TaPd2Cu (110) in P4/mmm, d_slab = 8.0 Å | r2SCAN+SOC (remark: doubtful) | DOS within ~0.2 eV of EF: 0.727 states/eV per atom
Mg4GaSn (101) in P4/mmm, d_slab = 11.4 Å | HISS (remark: doubtful) | DOS within ~0.2 eV of EF: 0.417 states/eV per atom
Hf2VPt in P4/mmm, (110) surface, 6.9 Å film | GGA-PBEsol (remark: doubtful) | DOS within ~0.2 eV of EF: 1.236 states/eV per atom | spin polarisation of the electronic states near the Fermi level: 2.36 % | max. atomic spin moment ms: 1.750 Bohr magnetons
Sc2C (10-10) in P-3m1, d_slab = 14.2 Å | LDA | DOS within ~0.2 eV of EF: 1.020 states/eV per atom
Mg3La3PdAu2 in P-62m, (10-10) surface, 20.1 Å film | r²SCAN | DOS within ~0.2 eV of EF: 0.844 states/eV per atom
BaNiGa3 (100) in I4mm, d_slab = 11.0 Å | r²SCAN | DOS within ~0.2 eV of EF: 0.654 states/eV per atom
TaH2 (111) in Fm-3m, d_slab = 5.2 Å | LDA | DOS within ~0.2 eV of EF: 0.551 states/eV per atom
HfZrCTe in P-3m1, (11-20) surface, 8.7 Å film | rev-vdW-DF2 | DOS within ~0.2 eV of EF: 0.590 states/eV per atom
Ni2In3 (11-20) in P-3m1, d_slab = 4.4 Å | AM05 (remark: doubtful) | DOS within ~0.2 eV of EF: 0.608 states/eV per atom
CaAuInGa in C2/m | HSE | DOS within ~0.2 eV of EF: 0.258 states/eV per atom
LaRu2SiAs (100) in I4mm, d_slab = 8.4 Å | HSE | DOS within ~0.2 eV of EF: 0.303 states/eV per atom
CaAu4Ag2 (101) in I4/mmm, d_slab = 12.8 Å | GGA-PBEsol | DOS within ~0.2 eV of EF: 0.313 states/eV per atom
PtPd6Au2 (100) in C2/m, d_slab = 16.7 Å | LDA | DOS within ~0.2 eV of EF: 1.670 states/eV per atom
NaTbSe2 in R-3m | r²SCAN | DOS within ~0.2 eV of EF: 1.195 states/eV per atom | average band velocity magnitude at EF: 0.501 10⁵ m/s | spin polarisation of the electronic states near the Fermi level: -100 % | max. atomic spin moment ms: 5.802 Bohr magnetons
WMo, (100) film, ca. 8 Å thick | GGA-PBEsol | DOS within ~0.2 eV of EF: 1.093 states/eV per atom
Ti8In (100) in I4/mmm, d_slab = 8.9 Å | GGA-PBEsol | DOS within ~0.2 eV of EF: 1.657 states/eV per atom
wolframite-type FeMoO4 in P2/c, (110) surface, 3.6 Å film | optB86b-vdW+SOC | DOS within ~0.2 eV of EF: 0.471 states/eV per atom | max. atomic spin moment ms: 3.439 Bohr magnetons | maximum on-site orbital magnetic moment (absolute value): 0.112 Bohr magnetons
MnPt2Al4 in R-3m, (10-11) surface, 10.8 Å film | LDA | DOS within ~0.2 eV of EF: 0.574 states/eV per atom | spin polarisation of the electronic states near the Fermi level: -59.24 % | max. atomic spin moment ms: 2.157 Bohr magnetons
GaSnBi, (110) film, about 12 Å thick, with indium in place of the outermost gallium | optPBE-vdW | DOS within ~0.2 eV of EF: 0.496 states/eV per atom
VNiGe in P21/m, (010) surface, 6.1 Å film | HSEsol+SOC | DOS within ~0.2 eV of EF: 0.479 states/eV per atom
Co2AlSi2 (10-10) in P-3m1, d_slab = 13.5 Å | v2-sregTM | DOS within ~0.2 eV of EF: 0.403 states/eV per atom
Pd8SnSb2 (100) in C2/m, d_slab = 13.8 Å | GGA-PBEsol | DOS within ~0.2 eV of EF: 0.450 states/eV per atom
CaIrFeGe2 (100) in I-4m2, d_slab = 8.1 Å | GGA-PBEsol | DOS within ~0.2 eV of EF: 0.763 states/eV per atom | spin polarisation of the electronic states near the Fermi level: -27.63 % | max. atomic spin moment ms: 2.216 Bohr magnetons
YPdAuIn in F-43m | LDA (VWN) | DOS within ~0.2 eV of EF: 0.523 states/eV per atom | average band velocity magnitude at EF: 6.871 10⁵ m/s